First-principles data

Task: estimate the r2SCAN+U+rVV10 result for CsTlMoBr6 (P-31c).
Answer: energy above hull 88 meV/atom, density 4.23 g/cm³ and formation energy with spin-orbit coupling -1.028 eV/atom

Task: estimate the r2SCAN+rVV10 result for RbKTe2 (P-62m).
Answer: nearest neighbours (Te–Te) 2.78 Å, nearest neighbours (Rb–Te) 3.60 Å and nearest neighbours (K–Te) 3.64 Å

Task: estimate the r2SCAN+U result for FeCd2SbO6 (R3, No. 146).
Answer: formation energy -1.60 eV per atom

Q: What does DFT-r2SCAN give for Y3Rh2Ag (P4/mmm)?
A: The permittivity at 633 nm (ε1) is -5.5 and the permittivity at 633 nm (ε2) is 9.7.

Q: What does DFT-r2SCAN give for AuRuBa6 (R-3, No. 148)?
A: The net magnetic moment is 0.13 μB per atom.

Task: estimate the r2SCAN+U result for Bi2NiMnO6 (C2/c).
Answer: hole mass (at 13° from c) 1.4 m_e, hole mass (at 13° from the normal to the bc plane) 2.2 m_e and hole mass (along b) 5.0 m_e

Q: What does DFT-r2SCAN give for FeY6Si2S14 (P3, No. 143)?
A: The electron mass (in the ab plane) is 28 m_e.

Q: What does DFT-r2SCAN give for CoMg3Sc3 (Fd-3m, No. 227)?
A: The mean Bader basin volume (Sc) is 14.9 Å³, the mean Bader basin volume (Mg) is 23.8 Å³ and the mean Bader basin volume (Co) is 35.8 Å³.